DFT results

## Cd7Ge [P4/mmm, tetragonal], same cell size and shape as Cd7Sn
r²SCAN results
average nearest-neighbor distance ⟨dNN⟩: 3.164 angstrom
⟨d⟩ from the Ge site to its 12 NNs: 3.164 angstrom

## zinc-blende Si0.5Ge0.5
GW (G0W0@PBE) results
calculated lowest direct band-gap energy E_dir: 2.568 eV

## hcp yttrium [P63/mmc, hexagonal]
PET-OMat-S (machine-learned potential) results
remark: without LO-TO splitting
highest-frequency Γ mode without LO–TO splitting: 141 cm⁻¹

## MgAl2HfO6 [P4/mmm, tetragonal]
r²SCAN results
atomic volume: 9.4 A^3/atom